Computed values

[HSE06 on r2SCAN geometries] amorphous InGaZnO4 of low density (4.75 g/cm³), In atom (neighbours O at 2.09, 2.11, 2.14, 2.14 and 2.29 Å; nearest metal Ga at 3.08 Å; 3.05 Å from the defect) at an O vacancy holding two H (charge +1; as H2; the missing O was bonded to 1 Ga and 2 Zn; nearest metals Ga at 1.8 Å, Zn at 2.6 Å, Zn at 2.8 Å, In at 3.1 Å and Ga at 3.7 Å) (remark: a learned potential made the glass; the structure isn't a minimum in HSE06; this form is never the stable one in HSE06): s-projected atomic spin population (PAW sphere) = -0.001 electrons, p-orbital spin population in the atom's PAW sphere = -0.001 electrons, d component of the site-projected spin magnetisation (PAW sphere) = 0.001 electrons
[HSE06 on r2SCAN geometries] amorphous mixed oxide of indium, gallium and zinc in the atomic proportions 1:3:2, Zn atom (neighbours O at 1.93, 1.97, 2.02 and 2.31 Å; nearest metal Ga at 2.87 Å; 1.96 Å from the defect) at an O vacancy (charge +1; the missing O was bonded to 2 Ga and 1 Zn; nearest metals Ga at 1.7 Å, Ga at 1.8 Å, Zn at 2.0 Å, Ga at 2.7 Å and Zn at 3.4 Å) (remark: a learned potential made the glass; this form is never the stable one in HSE06): s-projected atomic spin population (PAW sphere) = 0.011 electrons, p-orbital spin population in the atom's PAW sphere = 0.030 electrons, d component of the site-projected spin magnetisation (PAW sphere) = 0.016 electrons